Q: What does HSEsol give for Y3AgIn3Ge2 in P31m?
A: The density of states within about 0.4 eV of the Fermi level is 0.369 states/eV per atom.

Q: What does r2SCAN+SOC give for Cu substituting for Ir (site 3 of 3) in Ca2Ir4NiP3 in P-4m2 (1 in 12)?
A: The density of states within about 0.4 eV of the Fermi level is 0.475 states/eV per atom.

Q: What does r2SCAN+SOC give for Ga2SnTi5 in Fmmm?
A: The density of states within about 0.4 eV of the Fermi level is 1.142 states/eV per atom.

Q: What does OFR2 give for Y6Pd3In23Sn in P2/m?
A: The density of states within about 0.4 eV of the Fermi level is 0.383 states/eV per atom.

Task: estimate the DFT-PBEsol result for palladium replacing rhodium (Pd_Rh) in RhTi2 in I4/mmm (1 out of 9).
Answer: density of states within about 0.4 eV of the Fermi level 0.650 states/eV per atom

Task: estimate the DFT (r2SCAN) result for neutral interstitial boron (B_i) in CuGa4Ir3Sr2 in P-4m2 (30-atom supercell).
Answer: density of states within about 0.4 eV of the Fermi level 0.443 states/eV per atom

Task: estimate the DFT-PBEsol result for a neutral indium-on-iron antisite defect (In_Fe) in CFeInNi2 in P4/mmm (30-atom supercell) (remark: not the ground state).
Answer: density of states within about 0.4 eV of the Fermi level 0.554 states/eV per atom, spin polarisation near the Fermi level -7.38 %, net spin moment of the cell 5.563 μB and largest spin moment on one atom 1.128 μB

Q: What does DFT (r2SCAN) give for rhodium replacing niobium (Rh_Nb) in Nb3Se4 in P6_3/m (1 out of 12)?
A: The density of states within about 0.4 eV of the Fermi level is 0.404 states/eV per atom.

Q: What does DFT-PBEsol give for AlGaMg6Pd2 in Pmm2?
A: The density of states within about 0.4 eV of the Fermi level is 0.362 states/eV per atom.

Task: estimate the DFT-PBEsol result for Hf substituting for Zr (site 1 of 2) in Zr3Ta4C7 in C2/m (1 in 9).
Answer: density of states within about 0.4 eV of the Fermi level 0.269 states/eV per atom

Task: estimate the DFT (r2SCAN) result for FeGaMn6N2 in Fm-3m.
Answer: density of states within about 0.4 eV of the Fermi level 0.521 states/eV per atom, spin polarisation near the Fermi level -37.02 % and largest spin moment on one atom 3.143 μB

Q: What does r2SCAN+D3(BJ)+SOC give for BiP2Sc3 in P6_3/mmc?
A: The density of states within about 0.4 eV of the Fermi level is 0.371 states/eV per atom.

Task: estimate the DFT (LDA) result for arsenic replacing selenium (As_Se) in Mo3S7SeTa in P3m1 (1 out of 4).
Answer: density of states within about 0.4 eV of the Fermi level 0.314 states/eV per atom

Task: estimate the HSEsol result for AlBaGa4Zn2 in Immm.
Answer: density of states within about 0.4 eV of the Fermi level 0.216 states/eV per atom

Q: What does hybrid DFT (HSE06) give for Al3Ir2La in Cmcm?
A: The density of states within about 0.4 eV of the Fermi level is 0.377 states/eV per atom.

Q: What does DFT (r2SCAN) give for platinum replacing iridium (Pt_Ir) in IrMg4Zn in I4/mcm (1 out of 8)?
A: The density of states within about 0.4 eV of the Fermi level is 0.380 states/eV per atom.

Q: What does hybrid DFT (HSE06) give for carbon replacing oxygen (C_O) (next to 2 Sb) in AlBa3O9Sb2 in P-3m1 (1 out of 18)?
A: The density of states within about 0.4 eV of the Fermi level is 0.057 states/eV per atom.

Task: estimate the hybrid DFT (HSE06) result for tin replacing silicon (Sn_Si) (3-fold site) in NiRhScSi3 in C2/m (1 out of 24).
Answer: density of states within about 0.4 eV of the Fermi level 0.288 states/eV per atom

Task: estimate the vdW-DF2 result for WSnS3Te in Imm2.
Answer: density of states within about 0.4 eV of the Fermi level 0.352 states/eV per atom

Task: estimate the DFT-PBEsol result for C15 Al2Yb.
Answer: density of states within about 0.4 eV of the Fermi level 3.282 states/eV per atom

Task: estimate the DFT (r2SCAN) result for rhodium replacing cobalt (Rh_Co) (next to 2 Co, 4 Fe and 6 Pd) in Co3Fe2Pd3 in P-4m2 (1 out of 12).
Answer: density of states within about 0.4 eV of the Fermi level 0.620 states/eV per atom, spin polarisation near the Fermi level -57.87 %, net spin moment of the cell 50.55 μB and largest spin moment on one atom 3.380 μB

Task: estimate the DFT (LDA) result for AlCa2Ge3Zn4 in P-4m2.
Answer: density of states within about 0.4 eV of the Fermi level 0.203 states/eV per atom

Task: estimate the hybrid DFT (HSE06) result for a neutral vacant gold site (Vac_Au) in Ag3Au2Mg4 in P-3m1 (36-atom supercell).
Answer: density of states within about 0.4 eV of the Fermi level 0.253 states/eV per atom

Q: What does HISS give for Ca2Ge2NiRu in P-4m2?
A: The density of states within about 0.4 eV of the Fermi level is 0.381 states/eV per atom.